SiO2(101) (α-cristobalite, 4.9 single silanols/nm²), reaction O-H* + Al2Me6 → O-Al2Me5* + CH4 (first ligand exchange), computational cell spanning 1.63 nm^2 by HSE06-D3(BJ)//r2SCAN+rVV10 with a ωB97M-V cluster correction (remark: r2SCAN+rVV10 missed its lab check on barriers) -> activation barrier (largest rise from a minimum to a saddle) 0.65 eV, transition-state energy (relative to the separated reactants) -0.19 eV, reverse barrier (largest rise from a minimum to a saddle) 2.58 eV, overall barrier (largest rise from any state to a later one, desorption included) 0.65 eV
otherwise H-saturated Ge(001)(2×1), reaction PH2* + H* → PH* + H2(g) (elimination from an adsorbed fragment; the group's H leaves with the other site's H) at the two atoms of one dimer (Ge-PH2 and Ge-H), 2.56 nm² simulation cell by RPBE//r2SCAN+rVV10 (remark: not checked against measurements) -> activation barrier 1.81 eV, overall barrier (largest rise from any state to a later one, desorption included) 1.81 eV
Si(100)-(2×1) slab fully Cl-capped at the dimers, one Cl per dimer atom, etch step Cl(g) → Cl (on its neighbour Si), with none of the surface's bonds parted (the first reaction of Cl• near the C-Si back bond of (*Si)2(*SiCl)CCl; C in place of the reacting Si atom), in-plane supercell area: 1.18 nm2 by rev-vdW-DF2//r2SCAN+rVV10 (remark: r2SCAN+rVV10 missed its lab check on barriers; a structure isn't fully relaxed; another bond may react more easily; its electronic state is in doubt; semilocal DFT tends to lower or remove radicals' barriers; the etchant has already bound at the start; the saddle may be that of another motion) -> activation barrier (from the start of the path) 0.06 eV
β-Si3N4 (0001) slab with 6.0 surface NH2 and 6.0 surface NH per square nanometer, etch step (*N)2(*NH)Si(NH2) + HF(g) + H2O(g) → (*N)2SiF(NH2)···*NH2 + H2O(g) (HF adding across the Si-N back bond (to *NH), with H2O as the proton's relay), in-plane supercell area: 1.50 nm2 by RPBE//r2SCAN+rVV10 (remark: r2SCAN+rVV10 missed its lab check on barriers; a lower path may exist) -> activation barrier (from the adsorbed state) 1.51 eV, transition-state energy (relative to the separated reactants) 0.83 eV, reverse barrier (from an intermediate) 0.65 eV
clean InN(000-1)-(2×2) with In adatoms, reaction CH4(g) → CH3* + H* (dissociative adsorption; CH3 goes to the In adatom and H to the N rest atom) at an adatom and the nearest rest atom (bare In and bare N), 1.30 nm² simulation cell by r2SCAN+rVV10 (remark: this method missed its lab check on barriers; a spin crossing wasn't calculated) -> activation barrier (from the adsorbed state) 0.50 eV, transition-state energy (relative to the separated reactants) 0.30 eV, reverse barrier 2.59 eV, overall barrier (largest rise from any state to a later one) 0.50 eV
otherwise H-covered diamond(110), reaction H(g) + CH3* → CH2* + H2(g) (abstraction by a radical) at a surface C atom, a neighbouring C bears H, 1.07 nm² cell by ωB97M-V//r2SCAN+rVV10 (remark: r2SCAN+rVV10 missed its lab check on barriers) -> activation barrier (from the adsorbed state) 0.23 eV, transition-state energy (relative to the separated reactants) 0.29 eV, reverse barrier (from the adsorbed products) 0.74 eV, overall barrier (largest rise from any state to a later one, desorption included) 0.29 eV
bare (100) surface of Si0.5Ge0.5, p(2×2) reconstructed with tilted dimers, etch step (*Ge)(*GeCl)(*Si)SiCl → the surface without it + SiCl2(g) (SiCl2 leaving, with its neighbour's Cl; once the site has reacted with 1 Cl2), lateral cell size: 1.22 nm² by r2SCAN+rVV10 (remark: this method missed its lab check on barriers; for the first to leave a perfect terrace; one random arrangement of the alloy; the products lie above the transition state; the saddle covers only part of the step) -> activation barrier 1.61 eV, overall barrier (largest rise from any state to a later one, desorption included) 4.42 eV
amorphous Hf2Si2O5N2, reaction Si-N + HCl → Si-Cl + H-N of one molecule with one Si-N bond, at one 1.7 Å bond picked for a low transition state, with the attacked Si bonded to 3 O and 1 N, and the leaving N to 2 Si and 2 Hf at angles of 88°, 121° and 142° to the bond by rev-vdW-DF2 on r2SCAN+rVV10 geometries (remark: barely checked against measurements; a learned potential made the glass; probably about 0.2 eV too low, to judge by coupled cluster on molecules; the search is unsure in glasses with a metal; the highest of 2 saddles; includes the molecule's move from another atom, where it may react more easily; the attacked bond doesn't fully break) -> activation barrier (from the molecule's lowest state beside the bond) 0.52 eV
α-Al2O3(0001) hydroxylated to 15.3 bridging OH/nm², reaction O-SiH2(NHtBu)* + H2O → O-SiH2(OH)* + tBuNH2 (co-reactant's ligand exchange; following O-H* + SiH2(NHtBu)2 → O-SiH2(NHtBu)* + tBuNH2; the grafted Si is bonded to one O of the surface), computational cell spanning 1.37 nm^2 by rev-vdW-DF2//r2SCAN+rVV10 (remark: r2SCAN+rVV10 missed its lab check on barriers) -> activation barrier (from the adsorbed state) 0.96 eV, transition-state energy (relative to the separated reactants) 0.34 eV, reverse barrier (from an intermediate) 1.20 eV
glassy GeSe2, reaction Se-Se + HBr → Se-Br + H-Se of one molecule with one Se-Se bond, 3 typical bonds, averaged by r2SCAN on r2SCAN+rVV10 geometries (remark: barely checked against measurements; a learned potential made the glass; probably about 0.2 eV too low, to judge by coupled cluster on molecules; many such bonds gave no path; at some sites the attacked bond doesn't fully break) -> activation barrier (from the molecule's lowest state beside the bond) 1.45 eV